Crystal & Space group & Theory & C$_{11}$ [GPa] & C$_{12}$ [GPa] & C$_{13}$ [GPa] & C$_{33}$ [GPa] & C$_{44}$ [GPa] & C$_{66}$ [GPa] \\
\hline
Ba4Pd2O & I4/mmm & DFT (r2SCAN) & 64.3 & 22.6 & 24.4 & 50.4 & 11.7 & 13.7 \\